## Ti2NiAs [Pmn2_1]
GGA-PBE results
mean atomic volume: 15.1 Å³ per atom

## Na2Mo5O16 [Fmm2]
r²SCAN results
mean atomic volume: 13.0 Å³ per atom

## GdPdBi [F-43m]
r2SCAN+rVV10 results
mean atomic volume: 25.0 Å³ per atom

## TiNiGe half-Heusler
r²SCAN results
mean atomic volume: 14.8 Å³ per atom